First-principles data

We ran RPBE//rev-vdW-DF2 on the reaction Ru(Me-amd)2(CO)2* → Ru(Me-amd)2(CO)* + CO* on Ru(10-15) precovered with 5.9 NH per nm² (1.69 nm² cell, Me-amd: N,N'-dimethylacetamidinate) (remark: the layer rearranges into a higher form than its reference, and a lower one may exist; the search may have missed a lower arrangement of the layer; any barrier to entering the layer is left out) and found that its transition-state level on the energy profile, with the gas-phase reactant as zero is 1.66 eV.